Simulation summary

[r²SCAN] CuAg8 in Immm: formation energy = 0.04 eV atom⁻¹